First-principles data

When the gas-phase reaction e + SiFBr2 → SiFBr + Br⁺ + 2e is calculated with r2SCAN-D4//ωB97X-D3(BJ) (remark: not checked against measurements), the minimum energy thermochemically required for the reaction at 0 K is 14.24 eV.
We ran r2SCAN-D4//ωB97X-D3(BJ) on the formation of the OsOCl2⁺/O⁻ ion pair in electron collisions with free OsO2Cl2 molecules (remark: not checked against measurements) and found that its minimum energy thermochemically required for the reaction at 0 K is 12.48 eV.
We ran r2SCAN-D4//ωB97X-D3(BJ) on the gas-phase dissociative ionization e⁻ + In(MeCp) → In⁺ + MeCp + 2 e⁻ (remark: not checked against measurements) and found that its minimum energy thermochemically required for the reaction at 0 K is 8.89 eV.
We ran ωB97M-V//ωB97X-D3(BJ) on the gas-phase ion-pair formation e⁻ + Mo(NtBu)Br → MoBr⁻ + NtBu⁺ (rearranged) + e⁻ (remark: not checked against measurements) and found that its minimum energy thermochemically required for the reaction at 0 K is 9.20 eV.